Simulation summary

TaHfWMo (F-43m), on the lattice of TaNbWMo
functional: DFT (LDA)
calculated bandgap: 0.00 eV

TiAl2 (Cmmm), +4.5% shear strain between [100] and [001]
functional: MACE-MPA-0 (machine-learned potential)
min. optical phonon freq. at Γ (imag. as negative): 194.9 1/cm